Computed values

Q: What does DFT (r2SCAN) give for Ac3BSe6 in #36?
A: The shear modulus is 18 GPa and the Young's modulus is 48 GPa.